First-principles data

crystal, system, method, remark, sum of O atomic spin populations [electrons], sum of Re atomic spin populations [electrons], sum of Si atomic spin populations [electrons]
low quartz (silica), "Re_Si, charge state -1, total spin 2, approximate point group C2", PBEsol on HSE06 geometries, the ground state is unsure, 0.91, 3.02, 0.07